Compound; Space group; System; Method; Remark; Result; experiment
zinc-blende ZnTe; -; biaxial ε_∥ = +2.4%, (001) plane; PET-OMAD-S (machine-learned potential); -; "strain energy per atom 5.998 meV atom⁻¹; avg. in-plane stress (+ = tension) 1.410 GPa"; -
RbMgNdHg; F-43m; -; MS2; not the ground state; volume 34.3 Å³/atom; -
rhombohedral ordered In0.5Ga0.5N; R3m; -; GFN1-xTB (tight binding); -; lowest q = 0 optical phonon frequency ν_opt (minus sign if imaginary) 77.24 1/cm; -
In5Au2Sb7; R3m; -; DFT-PBEsol; -; volume 32.5 Å³/atom; -
layered hexagonal ScN; -; -; DFT-r2SCAN; -; lowest q = 0 optical phonon frequency ν_opt (minus sign if imaginary) 260.9 1/cm; -
rhombohedral C8 Si7 Ta1; R3m; -; DFT-PBE; doubtful: the average over energy may be far from the value at the Fermi level itself, and can even change the other way; density of states within about 0.4 eV of the Fermi energy 0.142 states/eV per atom; -
RbSbRu2O6; P4/mmm; -; DFT-PBE; -; density of states within about 0.2 eV of the Fermi energy 0.447 states/eV per atom; -
Pb2O3; P21/c; -; DFT-PBEsol; doubtful; m_e* 1.74 mₑ; -
β-GaSe; P63/mmc; -; r2SCAN+D3(BJ); -; "length of lattice vector a 3.753 Å; c 16.06 Å; ρ_calc 5.041 g/cm³; mean nearest-neighbour (NN) spacing 2.443 Å"; a = 3.755, c = 15.94 Å (hexagonal), density 5.03 g/cm³ (hexagonal)
Ga5PAs3Sb; R3m; on the lattice of In5PAs3Sb; SevenNet-l3i5 (machine-learned potential); without LO-TO splitting; top zone-centre optical mode 236 1/cm; -
hexagonal Cu1 Ti1; P-6m2; pressure: 7.5 GPa; MS2; -; "density of states within about 0.2 eV of the Fermi energy 0.968 states/eV per atom; average v_F 3.181 10⁵ m/s"; -
rhombohedral Bi1 Sb3 Te6; R3m; -0.5% strain applied along the [1-100] axis; PBE+D3(BJ); -; strain averaged over the two transverse directions 0.163 %; -
tetragonal O6 Pb2 Ti1 Zr1; P4mm; +0.5% strain applied along the [110] axis; DFT-PBE; doubtful; shortest Zr nearest-neighbour distance 1.960 Å; -
CsNaMgSe2; P-4m2; -; PET-OMat-S+D3(BJ) (machine-learned potential); -; lowest q = 0 optical phonon frequency ν_opt (minus sign if imaginary) -56.75 1/cm; -
GeHf2N4; Pm; -; PET-OMat-S (machine-learned potential); -; E_form -1.03 eV per atom; -
tetragonal ordered Mg0.8Zn0.2O; I4/m; biaxial ε_∥ = +2%, (001) plane; HSE06@PBE; -; calculated minimum direct band gap 5.320 eV; -
Ba2TaIrO6; P4/mmm; +4.5% biaxial strain in the (001) plane, other dimensions held; CHGNet 0.3.0 (machine-learned potential); -; "strain energy per atom 55.63 meV atom⁻¹; avg. in-plane stress (+ = tension) 13.03 GPa"; -
SiGe5; P3m1; -; DFT-PBE; -; E_form 0.01 eV per atom; -
orthorhombic ordered Sn0.5Si0.5O2; Cmmm; pressure: 8 GPa; MACE-MPA-0+D3(BJ) (machine-learned potential); -; volume 9.7 Å³/atom; -
tetragonal ordered Ge0.125Si0.875; P-4m2; (001) in-plane biaxial strain of -3%, no out-of-plane cell relaxation; revPBE; without LO-TO splitting; top zone-centre optical mode 521 1/cm; -
cubic Bi1 Ca1 Hg1; F-43m; constrained to the CaAuBi lattice; DFT-r2SCAN; -; "density of states within about 0.2 eV of the Fermi energy 0.571 states/eV per atom; average v_F 5.629 10⁵ m/s"; -
YSc4N5; C2/m; +2% biaxial strain in the (001) plane; PBE0; -; calculated band-gap energy 1.59 eV; -
NiAs-type MoN; P63/mmc; -; DFT (LDA); -; average v_F 7.133 10⁵ m/s; -
monoclinic Ge3 Si3 Ti1 W2; Cm; -; PET-OMAD-S (machine-learned potential); -; volume 14.3 Å³/atom; -
RuB4; Pnnm; +2.4% uniaxial strain along [100], other dimensions held; DFT-PBE; -; "density of states within about 0.2 eV of the Fermi energy 0.268 states/eV per atom; strain energy per atom 5.413 meV atom⁻¹; tension-positive uniaxial stress 8.562 GPa"; -
Cs2PbSnBr6; Fm-3m; -0.8% uniaxial strain along [001]; DFT (LDA); doubtful: the result may have an error that comes from the set-up or the analysis; m_e* 0.10 mₑ; -
tetragonal Br4 C1 Mg4; I4/mmm; pressure: 3 GPa; SevenNet-l3i5 (machine-learned potential); -; volume 19.4 Å³/atom; -
rhombohedral ordered Sc0.5Al0.5N; R-3m; -; DFT-PBEsol; -; total energy minus that of the R-3m configuration in which 25% of pairs are unlike -0.385 meV atom⁻¹; -
InGaAl2N4; Pm; -; DFT-r2SCAN; -; volume 11.9 Å³/atom; -
orthorhombic Br1 Ca2 Cl5 K2; Cmmm; -; DFT-PBEsol; doubtful; harmonic mean of the directional hole effective masses 1.570 mₑ; -
cubic B1 Cr3 V3; Fd-3m; -; DFT-PBE; -; volume 12.0 Å³/atom; -
tetragonal Hf1 Nb1 Ni2; P4/mmm; -; SevenNet-l3i5 (machine-learned potential); -; "Hill-averaged shear modulus G_H 27.85 GPa; modulus of elasticity (Hill average) 79.28 GPa; C11 190.6 GPa; C12 149.5 GPa; C13 164.5 GPa; C33 233.3 GPa"; -